[transition-state theory on ωB97M-V//r2SCAN+rVV10] hydroxylated ZrO2(-111) in the monoclinic phase, with 4.5 bridging OH/nm², tricarbonyl(trimethylenemethane)ruthenium adsorbed on a full inhibitor layer of butylphosphonic acid (bound by BuPO3H2 + OH* → PC4H10O3* + H2O; 4.5 per nm²), 1.33 nm² of surface per supercell (remark: not checked against measurements; the reference layer relaxed to a lower form; with estimated vibrations): Arrhenius E_a for molecular desorption at 250 °C = 0.58 eV, log10 of the rate constant for non-dissociative desorption in s⁻¹ at 150 °C = 10.6, log10 of the rate constant for non-dissociative desorption in s⁻¹ at 250 °C = 11.9, log10 of the rate constant for non-dissociative desorption in s⁻¹ at 350 °C = 12.8
[HISS] nitrogen substituting for oxygen in amorphous InGaZnO4, where the host O had one 2.02 Å bond to Ga and three bonds to In of 2.11, 2.16 and 2.29 Å (remark: a learned potential made the glass; not checked against measurements, and a related check on crystals missed; one site in one model; includes a lasting rearrangement of the glass): (-/+) transition level below the conduction band = 1.32 eV, (-/+) transition level above the valence band = 2.23 eV